| Crystal | Case | Functional | Remark | Result |
|---|---|---|---|---|
| α-Al$_{2}$O$_{3}$(0001), initially bare, with O replaced by 2 F at 7.3 per nm² | recoil ejection of AlF from the surface, one trajectory at a recoil energy of 8.921 eV, collective outward-normal kick to AlF including bridging ligands, 2 Al-O, 3 Al-F and 1 F-Al surface bonds, Al 1.30 Å below the highest atom, 1.37 nm² cell, 0 K, departing species defined as the kicked atoms and any ligands hanging on them, excluding any that split off | r²SCAN molecular dynamics | may be off, as the trajectory didn't conserve energy well | fragment magnetic moment from atomic-sphere integration, t = 119.73 fs 0.00 μB; fragment magnetic moment from atomic-sphere integration, t = 210.29 fs 0.00 μB |
| aminated monoclinic HfO2(001), with 3.8 bridging NH2 and 3.8 bridging OH per nm², then modified (NH2 replaced by Cl: 0.9 per nm²) | recoil ejection of HfCl from the surface, 17.14 eV recoil of HfCl as a whole along the outward surface normal, 5 Hf-O bonds to the surface, Hf 2.54 Å below the highest atom, 1.06 nm² cell, 0 K, single trajectory, departing fragment = kicked atoms plus any ligands still attached, minus any atoms that broke away | r²SCAN molecular dynamics | may be off, as the trajectory didn't conserve energy well | fragment magnetic moment from atomic-sphere integration, t = 13.3 fs 0.00 μB; fragment magnetic moment from atomic-sphere integration, t = 26.8 fs 0.00 μB; fragment magnetic moment from atomic-sphere integration, t = 43.3 fs 0.00 μB; fragment magnetic moment from atomic-sphere integration, t = 58.3 fs 0.00 μB; fragment magnetic moment from atomic-sphere integration, t = 77.8 fs 0.00 μB; fragment magnetic moment from atomic-sphere integration, t = 97.3 fs 0.00 μB |
| α-quartz SiO$_{2}$(0001) (9.7 geminal Si–OH per nm²) modified with HCl at 4.2 nm⁻² | recoil ejection of Cl from the surface, kick along the outward normal to the Cl atom, which has no covalent bonds to the surface and lies 1.03 Å below the highest atom, 1.44 nm² cell at 0 K, one trajectory after a recoil of 2.07 eV, the departing fragment being the kicked atoms with any ligands that hung on them, less any that have broken away | r²SCAN molecular dynamics | may be off, as the trajectory didn't conserve energy well | fragment magnetic moment from atomic-sphere integration, t = 16.3 fs 0.00 μB; fragment magnetic moment from atomic-sphere integration, t = 32.8 fs 0.00 μB; fragment magnetic moment from atomic-sphere integration, t = 52.3 fs 0.00 μB; fragment magnetic moment from atomic-sphere integration, t = 73.3 fs 0.00 μB; fragment magnetic moment from atomic-sphere integration, t = 98.8 fs 0.00 μB; fragment magnetic moment from atomic-sphere integration, t = 125.8 fs 0.00 μB |